DFT results

Compound & System & Theory & Remark & Result \\
\hline
a-In–Ga–Zn–O with cation ratio In:Ga:Zn = 3:1:1 & 98 O atoms, defect-free, quenched sample 1 & LAK on r²SCAN geometries & such values missed their lab check; a learned potential made the glass & mean size of the quadrupole coupling C_Q of ¹⁷O (over all) 2.98 MHz; mean size of the quadrupole coupling C_Q of ¹⁷O (over the 37 bonded to 3 metals) 4.11 MHz; mean size of the quadrupole coupling C_Q of ¹⁷O (over the 61 bonded to 4 metals) 2.30 MHz \\
amorphous In-Ga mixed oxide with a molar In-to-Ga ratio of 3:1 & 108 O atoms, defect-free, quenched sample 4 & LAK on r²SCAN geometries & such values missed their lab check; a learned potential made the glass & mean size of the quadrupole coupling C_Q of ¹⁷O (over all) 3.42 MHz; mean size of the quadrupole coupling C_Q of ¹⁷O (over the 50 bonded to 3 metals) 4.60 MHz; mean size of the quadrupole coupling C_Q of ¹⁷O (over the 57 bonded to 4 metals) 2.41 MHz \\
amorphous In-Ga mixed oxide with a molar In-to-Ga ratio of 1:2 & 108 O atoms, defect-free, quenched sample 1 & r²SCAN & such values missed their lab check; a learned potential made the glass & mean size of the quadrupole coupling C_Q of ¹⁷O (over all) 4.32 MHz; mean size of the quadrupole coupling C_Q of ¹⁷O (over the 76 bonded to 3 metals) 5.07 MHz; mean size of the quadrupole coupling C_Q of ¹⁷O (over the 32 bonded to 4 metals) 2.55 MHz \\
amorphous InGaZnO4 quenched at 3 K/ps & 96 O atoms, defect-free, quenched sample 4 & HSE06 on r²SCAN geometries & such values missed their lab check; a learned potential made the glass & mean size of the quadrupole coupling C_Q of ¹⁷O (over all) 3.72 MHz; mean size of the quadrupole coupling C_Q of ¹⁷O (over the 44 bonded to 3 metals) 5.03 MHz; mean size of the quadrupole coupling C_Q of ¹⁷O (over the 51 bonded to 4 metals) 2.63 MHz \\
a-In–Ga–Zn–O with cation ratio In:Ga:Zn = 2:2:1 & 98 O atoms, defect-free, quenched sample 4 & r²SCAN with semicore states & such values missed their lab check; a learned potential made the glass & mean size of the quadrupole coupling C_Q of ¹⁷O (over all) 4.06 MHz; mean size of the quadrupole coupling C_Q of ¹⁷O (over the 61 bonded to 3 metals) 4.80 MHz; mean size of the quadrupole coupling C_Q of ¹⁷O (over the 37 bonded to 4 metals) 2.82 MHz \\
amorphous In-Ga-Zn oxide (In:Ga:Zn = 1:3:2) & defect-free & r²SCAN & such values missed their lab check; a learned potential made the glass & mean size of the quadrupole coupling C_Q of ¹⁷O (mean over 6 quenched samples) 4.21 MHz; mean size of the quadrupole coupling C_Q of ¹⁷O (lowest of 6 quenched samples) 3.90 MHz; mean size of the quadrupole coupling C_Q of ¹⁷O (highest of 6 quenched samples) 4.43 MHz; scatter (1σ) of the mean size of the quadrupole coupling C_Q of ¹⁷O (over 6 quenched samples) 0.18 MHz; mean size of the quadrupole coupling C_Q of ⁶⁷Zn (mean over 6 quenched samples) 21.9 MHz; mean size of the quadrupole coupling C_Q of ⁶⁷Zn (lowest of 6 quenched samples) 20.0 MHz \\
amorphous In-Ga-Zn oxide (In:Ga:Zn = 4:2:3) & 96 O atoms, defect-free, quenched sample 1 & r²SCAN with semicore states & such values missed their lab check; a learned potential made the glass & mean size of the quadrupole coupling C_Q of ¹⁷O (over all) 3.32 MHz; mean size of the quadrupole coupling C_Q of ¹⁷O (over the 37 bonded to 3 metals) 4.67 MHz; mean size of the quadrupole coupling C_Q of ¹⁷O (over the 59 bonded to 4 metals) 2.47 MHz \\
amorphous In-Zn oxide (In:Zn = 1:5) & 78 O atoms, defect-free, quenched sample 1 & LAK on r²SCAN geometries & such values missed their lab check; a learned potential made the glass & mean size of the quadrupole coupling C_Q of ¹⁷O (over all) 2.28 MHz; mean size of the quadrupole coupling C_Q of ¹⁷O (over the 6 bonded to 3 metals) 3.47 MHz; mean size of the quadrupole coupling C_Q of ¹⁷O (over the 67 bonded to 4 metals) 2.20 MHz; mean size of the quadrupole coupling C_Q of ¹⁷O (over the 5 bonded to 5 metals) 1.90 MHz \\
amorphous In-Zn oxide (In:Zn = 2:1) & 96 O atoms, defect-free, quenched sample 1 & r²SCAN & such values missed their lab check; a learned potential made the glass & mean size of the quadrupole coupling C_Q of ¹⁷O (over all) 2.73 MHz; mean size of the quadrupole coupling C_Q of ¹⁷O (over the 24 bonded to 3 metals) 4.34 MHz; mean size of the quadrupole coupling C_Q of ¹⁷O (over the 67 bonded to 4 metals) 2.24 MHz; mean size of the quadrupole coupling C_Q of ¹⁷O (over the 5 bonded to 5 metals) 1.56 MHz \\
a-In–Ga–Zn–O with cation ratio In:Ga:Zn = 2:1:1 & defect-free & r²SCAN & such values missed their lab check; a learned potential made the glass & mean size of the quadrupole coupling C_Q of ¹⁷O (mean over 7 quenched samples) 3.55 MHz; mean size of the quadrupole coupling C_Q of ¹⁷O (lowest of 7 quenched samples) 3.32 MHz; mean size of the quadrupole coupling C_Q of ¹⁷O (highest of 7 quenched samples) 3.79 MHz; scatter (1σ) of the mean size of the quadrupole coupling C_Q of ¹⁷O (over 7 quenched samples) 0.18 MHz; mean size of the quadrupole coupling C_Q of ⁶⁷Zn (mean over 7 quenched samples) 22.7 MHz; mean size of the quadrupole coupling C_Q of ⁶⁷Zn (lowest of 7 quenched samples) 20.0 MHz \\
amorphous In-Ga oxide (In:Ga = 1:5) & 108 O atoms, defect-free, quenched sample 1 & r²SCAN with semicore states & such values missed their lab check; a learned potential made the glass & mean size of the quadrupole coupling C_Q of ¹⁷O (over all) 4.80 MHz; mean size of the quadrupole coupling C_Q of ¹⁷O (over the 91 bonded to 3 metals) 5.20 MHz; mean size of the quadrupole coupling C_Q of ¹⁷O (over the 16 bonded to 4 metals) 2.50 MHz \\
a-In–Ga–Zn–O with cation ratio In:Ga:Zn = 5:1:3 & defect-free & HSE06 on r²SCAN geometries & such values missed their lab check; a learned potential made the glass & mean size of the quadrupole coupling C_Q of ¹⁷O (mean over 4 quenched samples) 3.13 MHz; mean size of the quadrupole coupling C_Q of ¹⁷O (lowest of 4 quenched samples) 2.93 MHz; mean size of the quadrupole coupling C_Q of ¹⁷O (highest of 4 quenched samples) 3.26 MHz; scatter (1σ) of the mean size of the quadrupole coupling C_Q of ¹⁷O (over 4 quenched samples) 0.16 MHz; mean size of the quadrupole coupling C_Q of ⁶⁷Zn (mean over 4 quenched samples) 21.5 MHz; mean size of the quadrupole coupling C_Q of ⁶⁷Zn (lowest of 4 quenched samples) 19.9 MHz \\
a-In–Ga–Zn–O with cation ratio In:Ga:Zn = 3:1:2 & 96 O atoms, defect-free, quenched sample 6 & HSE06 on r²SCAN geometries & such values missed their lab check; a learned potential made the glass & mean size of the quadrupole coupling C_Q of ¹⁷O (over all) 3.09 MHz; mean size of the quadrupole coupling C_Q of ¹⁷O (over the 27 bonded to 3 metals) 4.61 MHz; mean size of the quadrupole coupling C_Q of ¹⁷O (over the 67 bonded to 4 metals) 2.50 MHz \\
a-In–Ga–Zn–O with cation ratio In:Ga:Zn = 2:1:2 & 91 O atoms, defect-free, quenched sample 3 & r²SCAN & such values missed their lab check; a learned potential made the glass & mean size of the quadrupole coupling C_Q of ¹⁷O (over all) 3.12 MHz; mean size of the quadrupole coupling C_Q of ¹⁷O (over the 28 bonded to 3 metals) 4.46 MHz; mean size of the quadrupole coupling C_Q of ¹⁷O (over the 62 bonded to 4 metals) 2.52 MHz \\
amorphous Ga-Zn mixed oxide with a molar Ga-to-Zn ratio of 2:1 & 96 O atoms, defect-free, quenched sample 1 & HSE06 on r²SCAN geometries & such values missed their lab check; a learned potential made the glass & mean size of the quadrupole coupling C_Q of ¹⁷O (over all) 4.92 MHz; mean size of the quadrupole coupling C_Q of ¹⁷O (over the 78 bonded to 3 metals) 5.30 MHz; mean size of the quadrupole coupling C_Q of ¹⁷O (over the 17 bonded to 4 metals) 3.14 MHz \\
a-In–Ga–Zn–O with cation ratio In:Ga:Zn = 1:2:1 & 99 O atoms, defect-free, quenched sample 2 & r²SCAN with semicore states & such values missed their lab check; a learned potential made the glass & mean size of the quadrupole coupling C_Q of ¹⁷O (over all) 4.20 MHz; mean size of the quadrupole coupling C_Q of ¹⁷O (over the 64 bonded to 3 metals) 4.88 MHz; mean size of the quadrupole coupling C_Q of ¹⁷O (over the 35 bonded to 4 metals) 2.97 MHz \\